Relaxed structures from a DFT study of interstitial H near the interface of HfSiO4 on Si(001)

They can include metastable forms and reference structures, such as a clean host or a free molecule. Learned potentials proposed many of the starting structures, and made any amorphous part.

A periodic cell (H9Hf38O176Si246, charge +1), relaxed in HSE06:
469
Lattice="10.8885 10.8885 0 -10.8885 10.8885 0 -1.2979 0.0441 32.6726" pbc="T T T"
O 1.184 4.079 0.082
O 3.581 6.795 0.076
O 1.187 14.819 0.089
O 3.597 17.705 0.087
O -1.629 12.308 0.158
O 9.251 12.323 0.157
Si 4.832 5.768 0.441
Si 4.824 16.659 0.444
Si -5.26 10.247 0.458
Si 5.62 10.232 0.456
Si 0.249 16.116 0.469
Si 0.148 5.236 0.615
Si 7.428 8.656 0.641
Si -2.768 13.385 0.64
Si 8.113 13.386 0.649
Si 2.232 2.955 0.729
Si 2.548 7.902 0.73
Si -3.464 8.657 0.651
Si -0.538 11.233 0.733
Si 10.351 11.236 0.703
Si 2.555 18.814 0.733
Si 2.268 13.773 0.761
Si -1.562 15.073 1.739
Si -1.605 4.15 1.838
Si -4.45 6.877 1.807
Si 6.445 6.877 1.801
Si -4.399 12.131 1.766
Si 6.474 12.129 1.759
Si 3.84 4.15 1.897
Si -7.043 9.53 1.861
Si 3.83 9.523 1.854
Si -1.715 9.579 1.911
Si 9.185 9.577 1.894
Si 3.838 15.039 1.905
Si 1.034 1.444 2.034
Si 1.097 6.76 2.1
Si 1.039 12.309 2.07
Si 1.105 17.618 2.065
Si -3.034 5.505 3.138
Si -5.7 13.572 3.15
Si -3.005 16.379 3.095
Si -8.423 10.904 3.219
Si 2.462 10.881 3.242
Si 5.186 13.574 3.154
Si -0.333 19.066 3.227
Si -0.308 2.827 3.341
Si 5.112 8.145 3.285
Si -5.77 8.156 3.295
Si -0.349 8.196 3.257
Si -3.044 10.927 3.299
Si 7.846 10.919 3.281
Si -0.316 13.745 3.304
Si 2.501 5.419 3.39
Si 2.504 16.319 3.39
Si -4.332 14.977 4.494
Si 6.542 14.971 4.518
Si -1.705 6.824 4.59
Si -4.395 9.537 4.63
Si 1.076 9.534 4.59
Si 6.489 9.535 4.617
Si -7.084 12.278 4.576
Si -1.671 12.324 4.613
Si 3.805 12.273 4.579
Si 9.207 12.302 4.625
Si -1.701 17.711 4.565
Si 1.077 20.427 4.56
Si 1.08 4.106 4.706
Si 3.81 6.827 4.702
Si 1.079 14.998 4.692
Si 3.815 17.719 4.704
Si -0.283 10.93 5.929
Si 10.609 10.915 5.926
Si -5.677 16.315 5.942
Si 2.447 2.709 5.991
Si -0.318 5.494 5.975
Si -3.032 8.178 5.98
Si 2.416 8.199 5.996
Si 7.857 8.171 5.962
Si -5.751 10.918 5.965
Si 5.141 10.915 5.964
Si 2.441 13.6 5.983
Si -3.021 13.666 5.96
Si 7.867 13.661 5.969
Si 5.204 16.319 5.956
Si -0.318 16.385 5.963
Si 2.415 19.097 5.983
Si -1.656 4.117 7.339
Si -4.365 6.801 7.35
Si 1.048 6.841 7.329
Si 9.244 9.549 7.281
Si -7.108 9.566 7.341
Si -1.642 9.559 7.287
Si 3.784 9.564 7.343
Si -9.819 12.245 7.335
Si -4.378 12.286 7.301
Si 1.071 12.25 7.338
Si 6.509 12.281 7.306
Si -7.067 14.984 7.303
Si -1.655 15.011 7.331
Si 3.813 14.982 7.304
Si -4.364 17.69 7.34
Si 1.046 17.735 7.317
Si 2.44 5.468 8.64
Si -3.012 10.91 8.641
Si 7.879 10.905 8.639
Si 2.434 16.361 8.636
Si -0.289 2.741 8.683
Si -3.003 5.461 8.723
Si -5.744 8.182 8.687
Si -0.298 8.209 8.673
Si 5.149 8.179 8.685
Si -8.463 10.908 8.717
Si 2.426 10.909 8.717
Si -5.721 13.639 8.673
Si -0.292 13.634 8.681
Si 5.164 13.638 8.672
Si -3.003 16.351 8.717
Si -0.299 19.094 8.67
Si -1.677 1.372 10.019
Si 1.101 4.112 10.014
Si -7.123 6.819 10.034
Si 3.769 6.819 10.035
Si -1.64 6.854 10.043
Si 6.537 9.549 10.025
Si -4.353 9.551 10.024
Si -7.071 12.29 10.029
Si -1.677 12.265 10.019
Si 3.817 12.29 10.03
Si 1.098 15.005 10.012
Si -1.642 17.741 10.041
Si -4.383 4.093 10.062
Si -9.831 9.53 10.054
Si 1.06 9.531 10.056
Si -4.381 14.984 10.061
Si -3.042 2.701 11.412
Si -5.753 5.474 11.398
Si -0.256 5.488 11.36
Si -8.471 8.169 11.422
Si -3.008 8.193 11.414
Si 2.419 8.169 11.423
Si -11.211 10.898 11.371
Si -5.71 10.926 11.374
Si -0.323 10.9 11.37
Si 5.18 10.925 11.374
Si -3.042 13.592 11.413
Si -8.401 13.671 11.38
Si 2.486 13.673 11.377
Si -5.752 16.363 11.399
Si -0.259 16.377 11.361
Si -3.007 19.081 11.415
Si -1.645 4.118 12.648
Si -9.791 12.27 12.621
Si 1.097 12.272 12.621
Si -1.645 15.008 12.65
Si -7.061 9.559 12.705
Si 3.829 9.559 12.706
Si -4.399 6.834 12.751
Si 1.067 6.804 12.808
Si -1.663 9.562 12.788
Si -4.406 12.245 12.832
Si 6.483 12.244 12.832
Si -7.062 15.012 12.815
Si 3.826 15.012 12.814
Si -4.398 17.722 12.752
Si 1.066 17.693 12.808
Si -1.663 20.45 12.789
Si -0.238 2.76 13.916
Si -0.237 13.649 13.916
Si -3.037 5.405 14.026
Si -8.447 10.934 13.99
Si 2.442 10.935 13.989
Si -3.037 16.294 14.028
Si -5.723 8.248 14.127
Si -0.323 8.176 14.143
Si 5.166 8.248 14.128
Si -0.323 19.064 14.145
Si 2.467 5.478 14.19
Si -3.048 10.864 14.197
Si 7.84 10.864 14.198
Si -5.738 13.637 14.227
Si 5.15 13.637 14.226
Si 2.467 16.367 14.189
Si -1.585 1.45 15.274
Si -1.585 12.338 15.273
Si 1.054 4.041 15.397
Si -1.801 6.828 15.41
Si -9.74 9.562 15.374
Si 1.149 9.563 15.373
Si 1.054 14.93 15.397
Si -1.802 17.717 15.412
Si -7.031 6.876 15.529
Si 3.857 6.876 15.53
Si -7.221 12.276 15.489
Si 3.668 12.276 15.489
Si -4.282 4.076 15.553
Si -4.282 14.964 15.555
Si -4.37 9.49 15.67
Si 6.518 9.49 15.671
Si -0.501 5.305 16.561
Si -11.023 11.082 16.568
Si -0.134 11.083 16.568
Si -0.501 16.194 16.562
Si -5.262 5.878 16.688
Si -5.262 16.766 16.689
Si -2.531 2.97 16.784
Si -8.153 8.532 16.803
Si 2.736 8.533 16.803
Si -5.997 10.792 16.811
Si 4.892 10.792 16.812
Si -2.53 13.859 16.782
Si -3.561 7.544 16.871
Si -8.885 13.33 16.864
Si 2.004 13.331 16.863
Si -3.561 18.433 16.873
O -1.525 4.203 17.219
O -1.524 15.091 17.219
O -9.991 12.155 17.32
O 0.898 12.156 17.32
O -7.051 9.649 17.509
O 3.837 9.65 17.509
H -0.901 10.34 17.597
H -0.901 21.226 17.597
O 0.307 6.183 17.659
O 0.307 17.071 17.66
O -2.684 2.066 18.1
H -5.645 5.514 18.073
O -5.537 11.699 18.103
O 5.351 11.698 18.104
O -2.684 12.953 18.099
H -5.646 16.403 18.075
O -8.811 8.207 18.264
O 2.077 8.208 18.264
O -8.537 13.858 18.351
O 2.353 13.859 18.35
O -3.249 7.538 18.482
O -3.25 18.429 18.484
Hf 0.588 7.168 19.29
Hf 0.587 18.057 19.291
O -7.733 11.54 19.62
O 3.155 11.54 19.62
Si -6.103 11.892 19.599
Si 4.786 11.892 19.6
O -0.969 8.564 19.765
O -11.212 11.345 19.828
O -0.321 11.344 19.828
O -0.97 19.453 19.765
Hf -7.692 9.422 19.871
Hf 3.197 9.422 19.872
Hf -2.056 1.734 19.953
O -1.072 5.89 20.007
Hf -2.055 12.623 19.95
Hf -9.365 12.998 19.981
Hf 1.525 13 19.979
O -1.074 16.779 20.007
O -6.737 7.741 20.07
O 4.152 7.74 20.069
O -0.116 3.262 20.152
O -5.799 13.343 20.215
O 5.09 13.343 20.215
O -0.116 14.151 20.151
O -6.548 15.948 20.249
O 4.341 15.947 20.246
O 1.951 6.258 20.304
Hf -2.639 7.298 20.347
O -9.616 9.228 20.315
O 1.273 9.227 20.316
O -3.383 11.29 20.306
O 7.502 11.292 20.308
O 1.951 17.148 20.305
Hf -2.64 18.189 20.349
O -2.558 3.648 20.458
Si -0.225 9.849 20.493
O -5.686 10.546 20.469
O 5.2 10.545 20.471
O -2.558 14.535 20.457
Si -0.226 20.738 20.493
Si -1.168 4.396 20.722
Si 3.516 6.383 20.72
Si -1.168 15.285 20.722
Si 3.517 17.271 20.719
Si -6.639 14.518 20.995
Si 4.249 14.518 20.994
O -8.177 14.069 21.083
O 2.712 14.069 21.083
O -3.294 8.99 21.26
O 7.591 8.992 21.264
Si -4.266 10.367 21.434
Si 6.621 10.369 21.437
O -3.828 6.236 21.657
O -3.83 17.126 21.657
O -9.501 11.844 21.884
O 1.387 11.846 21.885
O -7.72 9.764 22.047
O 3.168 9.765 22.049
O -1.559 1.659 22.111
O -0.612 9.909 22.055
O -1.556 12.547 22.11
O -0.614 20.797 22.054
O -0.918 4.742 22.294
O -7.269 6.597 22.297
O 3.616 6.602 22.298
O -1.593 7.366 22.345
O -0.92 15.631 22.293
O -1.595 18.256 22.345
O -5.978 14.771 22.488
O 4.91 14.774 22.487
O -5.148 9.246 22.602
O 5.737 9.247 22.608
Si -8.226 11.183 22.707
Si 2.663 11.185 22.707
O -3.967 11.449 22.657
O 6.917 11.45 22.66
O -7.064 12.242 22.93
O 3.826 12.241 22.929
Si -2.869 12.554 23.122
Si 8.018 12.554 23.125
Si -1.224 6.043 23.216
Hf -3.541 8.005 23.18
Si -1.224 16.932 23.216
Hf -3.542 18.893 23.183
Hf -4.323 5.045 23.31
Hf -6.755 8.199 23.323
Hf 4.132 8.2 23.327
Hf -11.074 11.285 23.302
Hf -0.184 11.289 23.298
Hf -4.322 15.932 23.309
O -3.557 3.104 23.369
O -3.557 13.99 23.366
O -5.147 6.963 23.883
O 5.738 6.962 23.884
O -2.633 5.899 24.048
O -8.797 7.985 24.038
O 2.078 7.996 24.03
O -2.633 16.788 24.047
O -9.046 10.895 24.089
O 1.844 10.9 24.091
O 0.044 6.189 24.184
Hf -6.306 13.573 24.183
Hf 4.577 13.576 24.181
O 0.045 17.079 24.181
O -1.98 11.882 24.351
O 8.905 11.879 24.353
O -3.029 9.122 24.661
O 7.855 9.115 24.669
Si 1.341 6.82 24.884
Si 1.34 17.705 24.892
O -0.231 10.034 24.954
O -5.207 12.206 25.02
O 5.681 12.22 25.024
O -0.235 20.917 24.95
O -5.256 4.388 25.167
O 2.444 5.674 25.22
O -6.922 9.214 25.177
O 3.951 9.205 25.19
O -5.249 15.274 25.16
O 2.43 16.55 25.24
O -7.856 14.018 25.325
O 3.027 14.008 25.327
Hf -9.154 9.436 25.714
Hf 1.725 9.439 25.708
Hf -2.03 10.315 25.786
Hf 8.861 10.31 25.789
Si 2.553 4.398 26.205
O 0.962 7.681 26.201
Si 2.539 15.268 26.216
O 0.955 18.574 26.2
Si -4.972 11.991 26.577
Si 5.915 11.995 26.58
Si -6.369 9.285 26.7
Si 4.515 9.285 26.709
O 1.102 4.279 26.945
O 7.438 11.542 26.923
O -3.443 11.55 26.919
O -1.064 1.176 26.971
O -1.054 12.051 26.977
O 1.094 15.132 26.957
O -5.241 8.185 27.078
O 5.648 8.193 27.085
O -5.837 10.749 27.08
O 5.034 10.758 27.072
Hf -5.164 4.43 27.194
O -9.687 10.641 27.206
O 1.195 10.605 27.239
Hf -5.15 15.315 27.19
O -5.224 13.391 27.307
O 5.676 13.392 27.323
O -1.902 9.168 27.406
O -7.272 15.504 27.443
O -1.901 20.083 27.426
O -7.727 9.115 27.541
O 3.611 15.478 27.451
O 3.164 9.108 27.564
O -3.235 4.751 27.727
O -3.24 15.608 27.738
Si 0.21 11.646 27.839
Si -10.68 11.661 27.826
O -9.754 12.898 28.409
O 1.137 12.876 28.424
O -5.703 6.145 28.636
Si -5.098 7.654 28.624
Si 5.802 7.663 28.632
O -5.685 17.039 28.648
Hf -2.484 11.98 28.675
Hf 8.411 11.966 28.672
O -1.282 3.24 28.847
Hf 0.639 4.085 28.781
Hf 0.61 14.967 28.795
Si -2.203 4.611 28.945
Si -2.421 8.886 28.893
O -1.31 14.085 28.886
Si -2.408 19.785 28.918
O -3.51 7.678 29.001
Si -2.226 15.478 28.986
O -3.506 18.584 29.007
O -0.89 5.625 29.14
O -7.35 11.727 29.086
O 3.556 11.708 29.101
O -0.903 16.481 29.07
O -11.474 11.192 29.194
O -0.593 11.18 29.209
O -3.031 10.257 29.475
O 7.846 10.269 29.487
O 1.645 5.725 29.649
O -5.983 8.555 29.605
O 4.901 8.564 29.606
Si -8.577 12.576 29.59
Si 2.319 12.557 29.593
O -5.61 14.696 29.561
O 5.306 14.725 29.573
Hf 3.726 5.034 29.702
Hf -7.536 9.771 29.682
Hf 3.339 9.759 29.677
Hf 3.694 15.917 29.711
O 1.632 16.583 29.657
O -1.087 8.483 29.814
O -3.698 12.954 29.797
O 7.259 13.021 29.805
O -1.083 19.392 29.835
O 1.566 8.704 29.924
O -9.275 8.781 29.938
O -8.471 14.197 29.882
O 2.429 14.166 29.904
O -3.098 4.608 30.327
Hf 0.271 7.079 30.342
O -3.143 15.431 30.33
Si -4.286 3.435 30.446
Si -4.312 14.281 30.44
Hf 0.185 17.898 30.41
O 1.585 11.494 30.597
O -9.316 11.565 30.625
Hf -10.695 10.098 30.756
Hf 0.155 10.096 30.762
H -2.071 5.725 31.282
O 3.98 5.388 31.595
O 3.82 10.215 31.583
O -7.038 10.256 31.581
O 3.974 16.27 31.599
O -0.932 16.984 31.736
O -1.34 6.122 31.801
H 6.55 8.299 31.944
H -4.323 8.299 31.959
O 0.356 8.317 32.049
O -4.748 14.076 31.971
O 6.191 14.143 31.984
O -11.926 10.788 32.068
O -1.023 10.755 32.107
O 0.413 19.311 32.065
H 1.654 13.108 32.331
H -9.326 13.215 32.251

A periodic cell (H9Hf38O176Si246, net moment 1 μB), relaxed in HSE06:
469
Lattice="10.8885 10.8885 0 -10.8885 10.8885 0 -1.2979 0.0441 32.6726" pbc="T T T"
O 3.672 6.906 0.107
O 1.169 14.821 0.1
O 3.583 17.698 0.107
Si 0.272 5.421 0.192
O -1.666 12.316 0.163
O 9.236 12.312 0.2
O 0.701 3.853 0.352
Si 4.812 5.768 0.413
Si -5.277 10.237 0.472
Si 5.598 10.23 0.47
Si 0.238 16.123 0.47
Si 4.81 16.651 0.463
Si -2.801 13.399 0.626
Si 2.014 2.937 0.749
Si 2.543 7.945 0.695
Si -3.488 8.638 0.665
Si 7.39 8.633 0.654
Si -0.559 11.239 0.702
Si 10.324 11.211 0.727
Si 8.108 13.394 0.67
Si 2.546 18.813 0.749
Si 2.248 13.773 0.773
Si -1.582 15.075 1.736
Si 3.726 4.143 1.812
Si 6.423 6.841 1.808
Si -4.466 6.858 1.832
Si -4.437 12.141 1.754
Si 6.455 12.125 1.752
Si -7.053 9.515 1.887
Si 3.81 9.526 1.872
Si -1.736 9.584 1.895
Si 9.151 9.551 1.9
Si 3.818 15.033 1.922
Si 1.022 6.741 1.982
Si 0.996 1.365 2.107
Si -1.739 4.003 2.114
Si 1.013 12.299 2.066
Si 1.087 17.617 2.075
Si -5.783 13.582 3.099
Si -3.025 16.366 3.104
Si -3.112 5.49 3.229
Si -0.373 8.172 3.213
Si 2.438 10.878 3.25
Si 5.164 13.56 3.164
Si -0.362 19.051 3.239
Si 2.423 5.43 3.321
Si -5.785 8.137 3.316
Si 5.088 8.13 3.282
Si -8.44 10.855 3.263
Si -3.072 10.931 3.283
Si 7.82 10.907 3.285
Si -0.341 13.737 3.299
Si -0.325 2.736 3.45
Si 2.483 16.313 3.401
Si -4.388 14.962 4.468
Si -1.725 6.827 4.596
Si -4.409 9.536 4.63
Si 1.041 9.512 4.57
Si 6.464 9.517 4.617
Si -7.11 12.274 4.576
Si -1.701 12.318 4.606
Si 3.777 12.266 4.588
Si 6.475 14.95 4.579
Si -1.726 17.694 4.577
Si 1.047 20.392 4.593
Si 1.065 4.104 4.708
Si 3.754 6.805 4.665
Si 9.168 12.236 4.694
Si 1.053 14.987 4.693
Si 3.791 17.704 4.725
Si 5.165 5.418 5.921
Si -0.312 10.915 5.917
Si -3.065 13.657 5.943
Si 2.428 2.708 5.995
Si -0.342 5.485 5.976
Si -3.05 8.177 5.987
Si 2.384 8.184 5.981
Si 7.832 8.159 5.968
Si -5.77 10.915 5.963
Si 5.116 10.9 5.964
Si 10.583 10.866 5.974
Si 2.414 13.593 5.992
Si 7.834 13.639 5.995
Si 5.153 16.304 6.002
Si -0.342 16.371 5.97
Si 2.39 19.073 6.008
Si 1.049 1.349 7.34
Si -1.679 4.108 7.344
Si 1.024 6.832 7.329
Si 6.486 6.786 7.328
Si 3.754 9.547 7.335
Si -7.128 9.56 7.343
Si -1.664 9.555 7.294
Si 1.041 12.235 7.332
Si -4.4 12.277 7.304
Si 6.476 12.261 7.324
Si -7.086 14.974 7.308
Si -1.692 14.996 7.323
Si 3.767 14.967 7.338
Si 1.02 17.712 7.337
Si -1.673 20.4 7.316
Si -4.387 6.796 7.357
Si 2.418 5.459 8.641
Si -3.033 10.905 8.646
Si -0.31 2.732 8.687
Si -3.024 5.454 8.727
Si -5.764 8.178 8.692
Si -0.318 8.201 8.674
Si 5.122 8.168 8.681
Si -8.482 10.902 8.722
Si 2.401 10.896 8.712
Si 7.853 10.888 8.653
Si -5.739 13.631 8.677
Si -0.323 13.621 8.675
Si 5.136 13.622 8.687
Si -3.035 16.34 8.711
Si 2.399 16.346 8.664
Si -0.322 19.067 8.695
Si -1.698 1.362 10.023
Si 1.082 4.104 10.016
Si -7.143 6.812 10.04
Si -1.659 6.846 10.046
Si 3.747 6.809 10.037
Si -4.373 9.544 10.03
Si 6.509 9.532 10.031
Si -7.089 12.282 10.033
Si -1.699 12.256 10.024
Si 3.788 12.273 10.037
Si 1.062 14.987 10.024
Si -4.404 4.084 10.065
Si -9.849 9.52 10.059
Si 1.04 9.522 10.058
Si -4.401 14.975 10.066
Si -1.671 17.718 10.052
Si -3.06 2.694 11.414
Si -5.771 5.467 11.401
Si -0.273 5.481 11.362
Si -8.489 8.162 11.429
Si -3.025 8.186 11.417
Si 2.401 8.162 11.425
Si -11.229 10.89 11.373
Si -5.727 10.92 11.38
Si -0.34 10.893 11.372
Si 5.157 10.913 11.379
Si -3.06 13.585 11.418
Si -8.418 13.665 11.383
Si 2.461 13.66 11.384
Si -5.769 16.356 11.402
Si -0.287 16.36 11.374
Si -3.029 19.068 11.42
Si -1.661 4.11 12.649
Si -9.807 12.263 12.623
Si 1.077 12.262 12.629
Si 3.809 9.549 12.712
Si -7.077 9.551 12.71
Si -1.667 14.994 12.665
Si -4.414 6.825 12.753
Si 1.052 6.797 12.81
Si -1.679 9.555 12.79
Si -4.422 12.239 12.836
Si 6.464 12.236 12.831
Si -7.077 15.006 12.818
Si 3.807 15.004 12.814
Si -4.417 17.712 12.76
Si 1.047 17.683 12.81
Si -1.68 20.441 12.789
Si -0.251 2.755 13.917
Si -0.255 13.639 13.927
Si -3.049 5.399 14.029
Si -8.462 10.928 13.992
Si 2.426 10.928 13.994
Si -3.054 16.287 14.038
Si -5.735 8.24 14.128
Si -0.336 8.171 14.144
Si 5.151 8.241 14.132
Si -0.338 19.058 14.146
Si 2.455 5.475 14.193
Si -3.061 10.858 14.2
Si 7.826 10.859 14.197
Si -5.75 13.634 14.231
Si 5.137 13.633 14.226
Si 2.452 16.361 14.191
Si -1.599 1.445 15.273
Si -1.602 12.33 15.284
Si 1.043 4.037 15.397
Si -1.812 6.823 15.412
Si -9.753 9.555 15.376
Si 1.134 9.556 15.377
Si 1.041 14.925 15.401
Si -1.813 17.712 15.416
Si -7.043 6.87 15.53
Si 3.845 6.872 15.535
Si -7.232 12.27 15.487
Si 3.656 12.273 15.488
Si -4.294 4.07 15.556
Si -4.298 14.96 15.566
Si -4.38 9.481 15.668
Si 6.507 9.486 15.67
Si -0.507 5.305 16.563
Si -11.036 11.077 16.567
Si -0.147 11.075 16.573
Si -0.509 16.193 16.567
Si -5.273 5.873 16.69
Si -5.273 16.767 16.696
Si -2.538 2.968 16.785
Si -8.159 8.53 16.803
Si 2.727 8.534 16.803
Si -6.002 10.787 16.804
Si 4.885 10.794 16.81
Si -2.542 13.857 16.792
Si -3.568 7.538 16.875
Si -8.893 13.325 16.859
Si 1.994 13.326 16.864
Si -3.569 18.433 16.877
O -1.534 4.204 17.218
O -1.535 15.092 17.223
O 0.89 12.149 17.315
O -10.001 12.152 17.308
O -7.056 9.647 17.503
O 3.829 9.654 17.507
H -0.908 10.333 17.607
H -0.914 21.23 17.601
O 0.304 6.183 17.659
O 0.303 17.07 17.663
O -2.682 2.066 18.103
H -5.657 5.509 18.075
O -5.532 11.693 18.092
O 5.352 11.7 18.099
O -2.689 12.957 18.111
H -5.655 16.406 18.082
O -8.813 8.204 18.264
O 2.071 8.213 18.265
O -8.539 13.851 18.345
O 2.346 13.853 18.35
O -3.248 7.532 18.484
O -3.249 18.437 18.485
Hf 0.592 7.168 19.292
Hf 0.596 18.056 19.294
O -7.722 11.542 19.616
O 3.165 11.546 19.623
Si -6.091 11.893 19.591
Si 4.797 11.897 19.6
O -0.96 8.567 19.761
O -11.191 11.348 19.829
O -0.315 11.349 19.829
O -0.954 19.46 19.764
Hf -7.679 9.425 19.883
Hf 3.2 9.431 19.873
Hf -2.036 1.738 19.952
O -1.06 5.891 20.009
Hf -2.048 12.625 19.96
Hf -9.347 13.004 19.99
Hf 1.533 13.005 19.992
O -1.067 16.784 20.008
O -6.727 7.74 20.059
O 4.161 7.75 20.051
O -0.098 3.269 20.155
O -5.784 13.349 20.193
O 5.101 13.349 20.212
O -0.109 14.157 20.154
O 4.355 15.95 20.249
O -6.536 15.957 20.226
O 1.964 6.267 20.302
O -9.601 9.227 20.321
O 1.28 9.232 20.322
O -3.373 11.287 20.303
O 7.52 11.301 20.306
O 1.963 17.146 20.305
Hf -2.629 18.201 20.35
Hf -2.632 7.294 20.35
O -2.54 3.65 20.458
Si -0.22 9.852 20.494
O -5.675 10.546 20.462
O 5.218 10.555 20.471
O -2.552 14.541 20.464
Si -0.208 20.742 20.497
Si -1.152 4.399 20.728
Si 3.533 6.391 20.707
Si -1.162 15.29 20.724
Si 3.529 17.274 20.719
Si -6.615 14.528 20.978
Si 4.266 14.522 21
O -8.153 14.08 21.075
O 2.726 14.077 21.086
O -3.282 8.989 21.256
O 7.618 9.008 21.266
Si -4.256 10.363 21.431
Si 6.64 10.382 21.439
O -3.813 6.234 21.657
O -3.813 17.145 21.651
O 1.4 11.849 21.884
O -9.472 11.853 21.886
O -7.703 9.767 22.046
O 3.186 9.775 22.043
O -1.532 1.664 22.103
O -0.608 9.915 22.054
O -1.554 12.556 22.113
O -0.59 20.806 22.058
O -0.899 4.749 22.298
O -7.255 6.606 22.295
O 3.649 6.61 22.282
O -1.577 7.37 22.338
O -0.905 15.636 22.294
O -1.572 18.265 22.343
O -5.94 14.786 22.459
O 4.93 14.774 22.491
O -5.136 9.245 22.596
O 5.762 9.262 22.603
Si -8.193 11.193 22.708
Si 2.678 11.193 22.707
O -3.957 11.441 22.652
O 6.942 11.467 22.659
O -7.014 12.237 22.901
O 3.837 12.253 22.93
Si -2.863 12.545 23.128
Si 8.049 12.566 23.121
Si -1.201 6.054 23.218
Hf -3.523 8.007 23.183
Si -1.202 16.941 23.214
Hf -3.513 18.913 23.187
Hf -4.301 5.042 23.322
Hf -6.736 8.202 23.332
Hf 4.156 8.211 23.318
Hf -11.043 11.295 23.307
Hf -0.172 11.284 23.309
Hf -4.31 15.952 23.31
O -3.513 3.121 23.363
O -3.586 13.966 23.381
O -5.13 6.967 23.886
O 5.765 6.977 23.88
O -2.612 5.913 24.049
O -8.778 8.002 24.035
O 2.119 8 24.03
O -2.612 16.793 24.042
O -9.011 10.911 24.092
O 1.858 10.904 24.088
Hf -6.205 13.55 24.148
O 0.071 6.211 24.177
Hf 4.572 13.593 24.196
O 0.071 17.088 24.173
O 8.938 11.896 24.348
O -1.967 11.875 24.35
O -3.012 9.125 24.659
O 7.885 9.142 24.662
Si 1.378 6.822 24.881
O -0.213 10.024 24.946
Si 1.361 17.721 24.889
O -5.166 12.155 25.016
O 5.69 12.245 25.03
O -0.207 20.935 24.951
O -5.205 15.286 25.143
O -5.245 4.393 25.159
O 2.48 5.668 25.189
O -6.897 9.223 25.181
O 3.998 9.245 25.157
O -7.774 14.011 25.25
O 2.46 16.573 25.233
O 3.025 14.028 25.336
Hf -9.127 9.449 25.724
Hf 1.769 9.445 25.716
Hf -2.003 10.305 25.797
Hf 8.89 10.334 25.799
Si 2.608 4.369 26.146
O 1.006 7.681 26.201
Si 2.554 15.297 26.225
O 0.971 18.587 26.195
Si -4.94 11.973 26.578
Si 5.942 12.022 26.585
Si -6.35 9.29 26.708
Si 4.553 9.311 26.681
O 1.147 4.2 26.847
O -3.417 11.522 26.925
O 7.471 11.579 26.915
O -1.034 1.18 26.966
O 5.681 8.212 27.049
O -1.037 12.079 26.953
O 1.103 15.183 26.953
O -5.22 8.195 27.081
O -5.831 10.757 27.102
O 5.076 10.775 27.08
Hf -5.139 4.455 27.202
O -9.671 10.641 27.219
O 1.229 10.67 27.184
Hf -5.112 15.316 27.183
O -5.168 13.388 27.28
O 5.696 13.415 27.331
O -1.872 9.164 27.408
O -7.225 15.472 27.39
O -1.866 20.087 27.415
O -7.717 9.116 27.536
O 3.188 9.141 27.511
O 3.626 15.504 27.456
O -3.217 4.776 27.674
O -3.204 15.627 27.731
Si -10.659 11.67 27.835
Si 0.236 11.689 27.812
O -9.737 12.907 28.41
O 1.159 12.921 28.405
O -5.678 6.164 28.643
Si -5.07 7.672 28.633
Si 5.832 7.675 28.595
O -5.657 17.053 28.599
Hf 0.663 4.121 28.692
Hf -2.449 11.992 28.671
Hf 8.434 12.013 28.678
O -1.265 3.267 28.809
Hf 0.633 15.008 28.796
Si -2.167 4.664 28.897
O -0.838 5.667 28.934
Si -2.381 8.9 28.908
O -1.278 14.116 28.889
Si -2.385 19.807 28.908
O -3.487 7.705 29.007
Si -2.201 15.502 28.988
O -3.478 18.599 28.981
O -7.349 11.746 29.112
O 3.564 11.765 29.09
O -0.886 16.515 29.077
O -11.459 11.212 29.202
O -0.557 11.206 29.174
O 1.771 5.78 29.365
O -3.003 10.278 29.467
O 7.863 10.295 29.458
O -5.57 14.712 29.511
O -5.969 8.577 29.6
O 4.938 8.581 29.568
Si -8.576 12.606 29.609
Si 2.324 12.602 29.594
O 5.33 14.744 29.595
Hf 3.739 5.049 29.652
Hf -7.527 9.787 29.687
Hf 3.406 9.815 29.665
Hf 3.724 15.934 29.725
O 1.65 16.623 29.663
O -1.053 8.52 29.822
O -3.663 12.971 29.795
O 7.268 13.022 29.829
O -1.072 19.419 29.844
O -9.273 8.813 29.944
O 1.654 8.831 29.853
O -8.463 14.229 29.872
O 2.437 14.212 29.901
Hf 0.403 7.106 30.161
O -3.068 4.631 30.256
O -3.125 15.45 30.328
Si -4.228 3.478 30.448
Si -4.295 14.297 30.42
Hf 0.196 17.923 30.418
O 1.587 11.586 30.624
O -9.316 11.603 30.652
Hf -10.689 10.13 30.777
Hf 0.193 10.135 30.764
O 3.946 5.406 31.555
O -0.166 5.915 31.554
O -7.057 10.243 31.596
O 3.848 10.249 31.58
O 3.972 16.275 31.62
O -0.922 17 31.744
O -4.758 14.094 31.947
H -4.368 8.268 31.971
H 6.52 8.29 31.955
O 0.479 8.472 31.996
O 6.273 14.208 32.002
O -11.936 10.791 32.09
O -1.054 10.809 32.058
O 0.424 19.329 32.076
H -9.636 13.293 32.174
H 1.645 13.116 32.348
H -2.463 5.606 32.552
